Calculated properties

Calculations on monoclinic Y4Ga2S [C2/m, monoclinic] with DFT-r2SCAN yield a G-modulus of 42.6 GPa, an elastic modulus of 106 GPa, a Poisson's ratio σ of 0.24, a theoretical density of 5.07 g/cm3, a bulk modulus (K) of 67.1 GPa and a universal anisotropy of 1.0.
With r2SCAN+rVV10, we obtain for triclinic AsTeSe2 [P1, triclinic] a bulk/shear modulus ratio of 1.53, a compressional wave velocity of 1.89 km/s, a v_t of 1.12 km/s, an average sound speed v_avg of 1.24 km/s, a Debye temperature of 116 K and a minimum lattice thermal conductivity κ_min of 0.23 W/mK.
With DFT-r2SCAN, we obtain for tetragonal Ca2MgSn2 [P4/mbm, tetragonal] a Ca atomic magnetic moment μ(Ca) of 0.03 Bohr magnetons and a Mg atomic magnetic moment μ(Mg) of 0.03 Bohr magnetons.
With r2SCAN+rVV10, we obtain for monoclinic C14H12B2O4 [P21/c, monoclinic] a C 2p orbital occupancy per atom of 2.9, an occupied C 2p band center relative to the valence band maximum of -4.54 eV, a H 1s orbital occupancy per atom of 0.6, an occupied H 1s band center relative to the valence band maximum of -6.29 eV, a B 2p orbital occupancy per atom of 1.3 and an occupied B 2p band center relative to the valence band maximum of -5.63 eV.
With DFT-r2SCAN, we obtain for tetragonal RbCuF3 [P4/mbm, tetragonal] a shortest Cu–F bond length of 1.88 Å and a shortest Rb–F bond length of 2.90 Å.
With r2SCAN+rVV10 shifted to the HSE06 gap, we obtain for C10H16O4 [P-1] a refractive index in the long-wavelength limit of 1.62, an electronic contribution to the dielectric constant of 2.61, a refractive index n (λ = 589 nm) of 1.63, a long-wavelength refractive-index anisotropy of 0.021, an optical birefringence at 589 nm of 0.022 and a V-number of 77.
With r2SCAN+U shifted to the HSE06 gap, we obtain for orthorhombic BiMg2MnO6 [Cmcm, orthorhombic] an index of refraction along a at a wavelength of 589 nm of 2.11, a n (E ∥ b, λ = 589 nm) of 2.03 and a refractive index along the c axis at 589 nm of 2.09.
Calculations on BiMnVO5 [P-1] with r2SCAN+U yield a rate of change of the band gap with pressure of -57.5 meV/GPa, a calculated band gap volume deformation potential of 2.92 eV, a calculated rate of change of the minimum vertical gap with the natural logarithm of volume of 2.86 eV, a logarithmic derivative of the magnetic moment with respect to volume of 0.05 and a bulk modulus (K) of 50.7 GPa.